gold aluminum tin selenide (AuAlSnSe4) (I-4) was studied in DFT-LDA, where its harmonic mean of the directional hole effective masses equals 0.144 mₑ.
Within DFT (PBEsol), wurtzite-kesterite CZSiS (-1.5% [100] uniaxial strain, lateral dimensions fixed) is found to have a harmonic mean of the directional hole effective masses of 0.676 mₑ, a ΔE vs. the undeformed cell of 2.395 meV/atom and a tension-positive uniaxial stress of -2.766 GPa.
Within r2SCAN+D3(BJ), C16H4Cl4N4 (P-1) (remark: doubtful) is found to have a harmonic mean of the directional hole effective masses of 1.425 mₑ.
As1 F1 Mg1 O4 Pb1 (C2/c) (cell parameters taken from CaMgAsO4F) was studied in DFT (r2SCAN), where its harmonic mean of the directional hole effective masses equals 1.567 mₑ.
Within PBEsol+D3(BJ), C6H4S4 (P21/c) (under 4.5 GPa pressure) is found to have a harmonic mean of the directional hole effective masses of 1.471 mₑ.
scandium gallium aluminum nitride (ScGa2AlN4) (I-4) was studied in r2SCAN-L, where its harmonic mean of the directional hole effective masses equals 2.830 mₑ.
strontium calcium tin oxide (SrCaSn2O6) (Pmn21) was studied in DFT (PBEsol), where its harmonic mean of the directional hole effective masses equals 2.593 mₑ.
Al5 As3 Ga2 P4 (R3m) was studied in DFT (PBEsol), where its harmonic mean of the directional hole effective masses equals 0.230 mₑ.
cesium silver gold chloride (Cs2AgAuCl6) (I4/mmm) (uniaxial strain ε = +1.6% along [001]) was studied in optB88-vdW, where its harmonic mean of the directional hole effective masses equals 0.364 mₑ.
C12H16CdN2O8 (C2/m) was studied in HSE06+D3(BJ) (remark: doubtful), where its harmonic mean of the directional hole effective masses equals 3.934 mₑ.
Within rev-vdW-DF2, C12H6N2O2S2 (P21/c) (under 4 GPa pressure) (remark: doubtful) is found to have a harmonic mean of the directional hole effective masses of 2.579 mₑ.
lithium silver carbide (LiAgC2) (P-6m2) ((0001)-plane biaxial strain: -3%) was studied in DFT (r2SCAN), where its harmonic mean of the directional hole effective masses equals 1.227 mₑ, its ΔE vs. the undeformed cell equals 6.836 meV/atom and its ⟨σ∥⟩ (tension positive) equals -2.148 GPa.
C8H10P2 (P21/c) was studied in r2SCAN+D3(BJ) (remark: doubtful), where its harmonic mean of the directional hole effective masses equals 3.549 mₑ.
sodium indium selenide (NaInSe2) (I-42d) (cell parameters taken from NaInS2) was studied in DFT (r2SCAN), where its harmonic mean of the directional hole effective masses equals 0.525 mₑ.
Within hybrid DFT (HSE06), ZrGeSiN4 (Imma) (remark: doubtful) is found to have a harmonic mean of the directional hole effective masses of 0.673 mₑ.
Within GLLB-SC, cristobalite-type germanium(IV) oxide (P41212) is found to have a harmonic mean of the directional hole effective masses of 3.239 mₑ.
Within DFT (r2SCAN), strontium silver telluride (SrAg2Te2) (P-3m1) is found to have a harmonic mean of the directional hole effective masses of 0.266 mₑ.
YLuSi2O7 (C2) was studied in mBJ, where its harmonic mean of the directional hole effective masses equals 3.876 mₑ.
Within TPSS, NiAs-type MgTe (P63/mmc) (+1.5% biaxial strain in the (0001) plane) is found to have a harmonic mean of the directional hole effective masses of 0.301 mₑ, a ΔE vs. the undeformed cell of 3.694 meV/atom and a ⟨σ∥⟩ (tension positive) of 1.453 GPa.
NaBe4As3 (P4/mmm) was studied in DFT (r2SCAN), where its harmonic mean of the directional hole effective masses equals 0.300 mₑ.
F2 La2 O1 Se1 (R-3m) (under 12 GPa pressure) was studied in DFT (r2SCAN), where its harmonic mean of the directional hole effective masses equals 1.251 mₑ.
LiTaSe3 (R3c) was studied in DFT (r2SCAN), where its harmonic mean of the directional hole effective masses equals 0.557 mₑ.
Ge2 O8 Si1 Sn1 (Cmmm) (uniaxial strain ε = -0.8% along [010]) was studied in DFT (PBEsol), where its harmonic mean of the directional hole effective masses equals 1.363 mₑ, its ΔE vs. the undeformed cell equals 0.966 meV/atom and its tension-positive uniaxial stress equals -3.500 GPa.
O12 Pd2 Se1 Sr2 Te1 (C2) was studied in DFT-LDA, where its harmonic mean of the directional hole effective masses equals 3.578 mₑ.